Calculations on the aqueous oxidation of the Ge-H bond of Ge(GeH3)2(OH)-H (a cluster model of germanium) by peracetic acid (3 further explicit waters, etchant at 1 mol/L, one-step oxidation) with PBE0-D3(BJ)/SMD//B3LYP-D4 (remark: this method missed its lab check; the change with temperature is unreliable; B3LYP-D4 and ωB97M-V disagree, so the saddle may be misplaced; ωB97M-V's barriers for Ge and SiGe are far above those from measured etch rates) yield a log10 of the Eyring rate per bond in s⁻¹ (80 °C, 1 mol/L of etchant) of -1.2.
Calculations on gaseous Si(SiCl3) (name: (trichlorosilyl)silicon) with ωB97M-V//ωB97X-D3(BJ) yield a Si 3p share of the extra electron's orbital in the relaxed anion of 91 %, a Cl 3p share of the extra electron's orbital in the relaxed anion of 5 % and a root-mean-square radius of the extra electron's orbital in the relaxed anion of 1.9 Å.
Calculations on SiH3F on the mixed cobalt/silicon-terminated CoSi (100) surface with detailed balance with unit sticking on optB88-vdW//rev-vdW-DF2 (remark: the same calculation in rev-vdW-DF2 missed its lab check on binding energies; some starts fell apart, so it may be short-lived) yield a log10 of the desorption rate constant in s⁻¹ (200 °C) of 4.7, a log10 of the desorption rate constant in s⁻¹ (300 °C) of 6.6 and a log10 of the desorption rate constant in s⁻¹ (400 °C) of 7.9.
Calculations on the reaction PH3(g) → PH2* + H* (dissociative adsorption; PH2 goes to the Ga atom and H to the As atom) at two top atoms that surface each other across a trough (bare Ga and bare As) on clean GaAs(110) (1.35 nm² cell) with transition-state theory on RPBE//r2SCAN+rVV10 (remark: r2SCAN+rVV10 missed its lab check on barriers) yield a log10 of the rate of crossing the barrier in s⁻¹ (from the gas at 1 Torr, per free site, 400 °C) of -1.4, a log10 of the rate of crossing the barrier in s⁻¹ (from the gas at 1 Torr, per free site, 550 °C) of -0.7 and a log10 of the rate of crossing the barrier in s⁻¹ (from the gas at 1 Torr, per free site, 700 °C) of -0.2.
Calculations on one Ar atom in Si3N4 glass (passing through the bottleneck of one cell (ring of 5 Si and 5 N), centred 2.03 Å from the nearest atom of the undeformed glass, tightest contact Ar to Si at 2.40 Å) with r2SCAN+rVV10 (remark: a learned potential made the glass; bonds of the glass change) yield a length of the hop over the barrier of 3.6 Å, a largest net move of an atom of the glass in the hop over the barrier of 1.1 Å, a barrier of that single hop from its shallower side (at coarser settings) of 1.08 eV and a barrier of that single hop from its deeper side (at coarser settings) of 3.96 eV.
With r²SCAN, we obtain for Li migration by the interstitial mechanism in HfZrO4 (space group Pc) (an ordered alloy, path: the lowest for long-range travel along one line, charge +1) (remark: a rival form or path lies close; not checked against measurements) a migration barrier at a hydrostatic volume change of -1.5% of 1.191 eV, a migration barrier at a hydrostatic volume change of +1.5% of 1.191 eV, a migration barrier at -2% biaxial strain in the (001) plane of 1.203 eV, a migration barrier at +2% biaxial strain in the (001) plane of 1.201 eV, a migration barrier at -1% strain under uniaxial stress along [100] of 1.200 eV and a migration barrier at +1% strain under uniaxial stress along [100] of 1.183 eV.
Calculations on polar orthorhombic (Pca21) HfO2 with Gd on 6.25% of the cation sites and compensating vacancies on 1.56% of the O sites ((111) film at 0% biaxial strain, one quasi-random Hf30Gd2O63 cell, single domain, axis 1 the long one and 3 along the polarization as counted from fluorite) with r2SCAN+rVV10 yield a clamped-ion piezoelectric constant e33 of 0.58 C/m², an internal-strain part of the piezoelectric constant e33 of -1.95 C/m² and a clamped-ion elastic constant C33 of 441 GPa.
Calculations on the aqueous cleavage of the Hf-O bond of Hf(OH)3-OAl(OH)2(H2O) (a cluster model of doped or mixed HfO2) by OH⁻ (3 further explicit waters, etchant at 1 mol/L, hydrolysis) with ωB97M-V/SMD//B3LYP-D4 (remark: this method missed its lab check; the metal has fewer neighbors than in many solids, so may react far more easily than its film; the metal may hold too few waters; ωB97M-V's barriers on metals are below measured ones; forms with a further bridge, which can be much lower, were left out) yield a gas-phase electronic part of the Gibbs energy barrier at 25 °C of 78.5 kJ/mol, a continuum solvation part of the Gibbs energy barrier at 25 °C of -32.3 kJ/mol, a zero-point part of the Gibbs energy barrier at 25 °C of -1.6 kJ/mol, a thermal enthalpy part of the Gibbs energy barrier at 25 °C of -2.6 kJ/mol and an entropic (-TΔS) part of the Gibbs energy barrier at 25 °C of 4.6 kJ/mol.
Calculations on SiH(CH3)3 on CH3/Ir(111) at a precoverage of 7.8 CH3/nm² (A = 1.03 nm²) with r2SCAN+rVV10//rev-vdW-DF2 (remark: the same calculation in rev-vdW-DF2 missed its lab check on clean surfaces) yield an adsorption energy (negative if bound) of -0.34 eV.
Calculations on α-Ta2C (space group P-3m1, #164) with rev-vdW-DF2 (remark: not checked against measurements) yield a harmonic enthalpy of formation at 298 K of -0.657 eV/atom.
With LAK + Landauer transport, we obtain for Ru at the Σ9 symmetric tilt GB in bcc Mo with boundary plane (221) and tilt axis [1-10] (sitting substitutionally on Mo positions, solute excess counted as 1.12 solute atoms per nm²) (remark: the same calculation in r2SCAN missed its lab check on pure metals' clean boundaries; may not be converged) a specific resistance added to the clean boundary's of -0.002 fΩ m², a specific resistance of 0.942 fΩ m², a mean electron reflection probability of 52.0 % and a Landauer conductance per area of 0.5521 ×10¹⁵ S/m².
Calculations on Ru(EtCp)2 adsorbed on bare cubic TaN(100), distorted (coverage 0.65 × 10¹⁴ cm⁻², molecular state) with r2SCAN+rVV10 (remark: the thin slab distorts; the surface is metastable, as it has a lower form) yield a shortest bond from adsorbate H to surface Ta of 2.38 Å, a largest change in C-H bond length on adsorption of 0.015 Å and a largest change in C-C bond length on adsorption of 0.010 Å.
With HSE06, we obtain for V_N in a TaN(001)/a-HfO2/TaN(001) stack (interface 1, electrode-side interfacial plane, coordination 1 Hf + 5 Ta, 8.0×10^13 cm^-2) (remark: one site in one model; not checked against measurements) a formation energy at the electrode's Fermi level (against N2 molecules) of 1.97 eV.
With LAK on r2SCAN geometries, we obtain for an O atom (bonded to 1 In, 1 Ga and 1 Zn at 1.83 to 2.09 Å) in a-In–Ga–Zn–O with cation ratio In:Ga:Zn = 2:2:1 (pristine structure from quench run 3) (remark: such values missed their lab check; a learned potential made the glass) a quadrupole coupling C_Q of ¹⁷O of 5.28 MHz.
Calculations on SiH2(NHtBu)2 adsorbed on bare AlN(10-10) (coverage 0.59 × 10¹⁴ cm⁻², molecular state) with ωB97M-V//r2SCAN+rVV10 (remark: not checked against measurements; partly dissociated, with a bond stretched by over 18%) yield an adsorption energy (negative if bound) of -4.70 eV.
With transition-state theory on HSE06-D3(BJ)//r2SCAN+rVV10, we obtain for the reaction O-H* + O-SiCl3* → (O)2SiCl2* + HCl (later ligand exchange; following O-H* + SiCl4 → O-SiCl3* + HCl; the grafted Si is bonded to one O of the surface) on amorphous SiO2 with an areal OH density of 4.1 groups/nm² (surface supercell of 1.45 nm²) (remark: r2SCAN+rVV10 missed its lab check on barriers; one patch of a glass that a learned potential made) a log10 of the rate constant of crossing the barrier in s⁻¹ (100 °C) of -3.7, a log10 of the rate constant of crossing the barrier in s⁻¹ (200 °C) of -0.6, a log10 of the rate constant of crossing the barrier in s⁻¹ (300 °C) of 1.4 and a log10 of the rate constant of crossing the barrier in s⁻¹ (400 °C) of 2.9.
Calculations on a freestanding (011)-oriented antipolar Pbca ZrO2 thin film with a thickness of 3 cation layers (Miller indices referred to a 10.1 × 5.3 × 5.1 Å cell, clean surface) with r2SCAN+rVV10 (remark: not checked against measurements; the film left that phase as it relaxed, and what it became depends on the search) yield a spacing between cation layers 1 and 2 (counted from the surface, mean of both faces) of 1.696 Å.
With r2SCAN-D4//ωB97X-D3(BJ), we obtain for the gas-phase dissociative electron attachment e⁻ + SiH(NEt2)2 → SiH(NEt2)⁻ + NEt2 (remark: not checked against measurements) a thermochemical threshold energy at 0 K of 1.91 eV.
Calculations on CF2O adsorbed on the Rh(111) surface with r2SCAN+rVV10//rev-vdW-DF2 (remark: the same calculation in rev-vdW-DF2 missed its lab check on binding energies; the slab's lower magnetic state isn't used) yield a harmonic free energy of adsorption at 10 Pa (200 °C) of 0.39 eV, a harmonic free energy of adsorption at 10 Pa (300 °C) of 0.65 eV and a harmonic free energy of adsorption at 10 Pa (400 °C) of 0.91 eV.
With DD-RSH-CAM, we obtain for an interstitial Ta atom in ferroelectric orthorhombic HfO2 (remark: a lower state may be missing; a further charge may be stable; this method missed its lab check) a highest stable charge of 5 e and a lowest stable charge of -1 e.
Calculations on the gas-phase reaction Bi(NEtMe)3 → Bi(NHMe)(NEtMe)2 + C2H4 with PBE0-D3(BJ) yield a magnitude of the transition state's imaginary frequency of 1143 cm-1, a C-H distance in the transition state (breaking bond) of 1.681 Å, a N-C distance in the transition state (breaking bond) of 1.538 Å and a N-H distance in the transition state (forming bond) of 1.158 Å.
Calculations on Cl_O in amorphous In-Ga-Zn-O (In:Ga:Zn = 4:2:3) (O site originally coordinated by two Ga (1.89, 1.92 Å) and two In (2.29, 2.30 Å), Fermi level at the CBM, relative to ½Cl2 and ½O2) with r²SCAN (remark: a learned potential made the glass; not checked against measurements; one site in one model; in a larger cell the conduction band may take its electrons; includes a lasting rearrangement of the glass) yield a formation energy (charge -1) of 4.78 eV.
Calculations on an In atom (bonded to 5 O; 3.27 Å from the defect) at interstitial H (charge +1; as a hydroxyl; nearest metals Zn at 2.5 Å, In at 2.6 Å, In at 2.7 Å, In at 2.9 Å and In at 3.2 Å) in amorphous In-Ga-Zn oxide (In:Ga:Zn = 2:1:1) with r²SCAN (remark: not checked against measurements; a learned potential made the glass; without the cell's charged background, about 0.2 eV higher per unit of positive charge; with the core hole its sign may differ) yield an initial-state In 1s binding-energy shift (relative to its element's mean in the defect-free film) of 0.03 eV and an initial-state In 1s binding-energy shift (relative to the same atom without the defect) of 0.06 eV.
Calculations on H_i defect in amorphous In-Ga oxide, cation ratio In:Ga = 2:1 (site average) with DD-PBE0 (remark: a learned potential made the glass; not checked against measurements; only 12 of 32 sites gave a value; in r2SCAN it would probably ionise first at some sites; a larger cell would probably lower r2SCAN's barrier at most sites) yield a lowest single-hop barrier (charge -1, from H on metal to a hydroxyl) of 1.30 eV.
Calculations on a Si atom (bonded to 4 O at 1.57 to 1.65 Å; 3.3 Å from the defect's centre; 0.8 Å into the amorphous SiO2 from the interface) at interstitial H (charge -1; 0.5 Å into the amorphous SiO2 from the interface) in a stack of amorphous SiO2 capped with amorphous HfO2 with r2SCAN ΔSCF on HSE06 geometries (remark: atoms' shifts narrowly missed their lab check; one small model of the interface; includes a wider rearrangement of the stack; the frozen core made Si's shifts 12% too large in test molecules) yield a core-level Si 2p binding-energy shift (relative to the same atom without the defect) of 0.25 eV.
With r2SCAN+rVV10, we obtain for rutile TiO2 with 2 Ti replaced by Ga and 1 oxygen vacancy in a supercell of 8 formula units (most stable configuration found, (101)-oriented film pseudomorphic on MoO2, P1 symmetry) (remark: not checked against measurements; for one orientation of the dopants) an effective coordination number of Ti of 5.2, a largest displacement of Ti from its ideal site of 0.33 Å and a largest displacement of O from its ideal site of 0.24 Å.
With HSE06, we obtain for Nb on Si's site in diamond cubic Si (space group Fd-3m) (charge -1, spin 1, about Td symmetry, nucleus: Nb with 4 Si at 2.50 Å, part of the defect and with the most spin) (remark: transition-metal guests' couplings missed their lab check; much of the isotropic part may be the PAW potential's error; the PAW potential put a test molecule's isotropic part far off; the orbital term is left out, and may be large) an isotropic ⁹³Nb hyperfine coupling a of -32.6 MHz.
Calculations on the etch step *RuBr + *Br → RuBr2(g) (the Ru is an adatom, and takes Br from the terrace) on Ru(0001) + 1.0 Br nm⁻² (terrace) (cell area 1.01 nm²) with r2SCAN+rVV10 (remark: not checked against measurements; a higher saddle may lie on the way; the open-shell product is less sure) yield an overall barrier (largest rise from any state to a later one, desorption included) of 5.34 eV.
With HSE06 on r2SCAN+rVV10 geometries, we obtain for zinc blende GaN with Ca on 16.7% of the cation sites and Ti on 16.7% of the cation sites (stress-free, one quasi-random Ga32Ca8Ti8N48 cell) (remark: not checked against measurements) an energy relative to the wurtzite phase of 48.0 meV per formula unit.
Calculations on an In atom (bonded to 5 O; to 6 O without the defect; 2.37 Å from the defect) at an O vacancy (charge +2; the missing O was bonded to 2 In, 1 Ga and 1 Zn; nearest metals Zn at 2.0 Å, Ga at 2.4 Å, In at 2.4 Å, In at 2.4 Å and Zn at 3.2 Å) in a-In–Ga–Zn–O with cation ratio In:Ga:Zn = 2:1:2 with HSE06 on r2SCAN geometries (remark: such values missed their lab check, which had only other elements; a learned potential made the glass; includes a lasting rearrangement of the glass) yield a quadrupole coupling C_Q of ¹¹⁵In of -287 MHz.
Calculations on an In atom (with a share of the trapped electrons; neighbours O at 2.13, 2.14, 2.18 and 2.22 Å; nearest metal In at 3.24 Å; 1.91 Å from the defect) at an O vacancy (charge 0; the missing O was bonded to 3 In; nearest metals In at 1.9 Å, In at 1.9 Å, In at 2.0 Å, Ga at 3.5 Å and In at 3.8 Å) in amorphous In-Ga-Zn oxide (In:Ga:Zn = 3:1:1) with r²SCAN (remark: not checked against measurements; a learned potential made the glass; with the core hole its sign may differ) yield an initial-state In 1s binding-energy shift (relative to its element's mean in the defect-free film) of 0.63 eV and an initial-state In 1s binding-energy shift (relative to the same atom without the defect) of 0.56 eV.
With r²SCAN, we obtain for an In atom (bonded to 6 O at 2.11 to 2.28 Å) in In2O3 in the amorphous phase (pristine structure from quench run 2) (remark: such values missed their lab check, which had only other elements; a learned potential made the glass) a quadrupole coupling C_Q of ¹¹⁵In of 116 MHz and a field-gradient asymmetry η of 0.71.